clean TiN(100), Cl atom (bonded to Ti of the surface) of the adsorbed product of the step MoCl5 → MoCl4* + Cl*, coverage = 0.86/nm2 by r²SCAN+rVV10 (remark: the product may have lower forms) -> Cl–Ti bond length to the surface 2.32 Å, height along the surface normal, measured from the adsorbate-free slab's topmost heavy atom 2.4 Å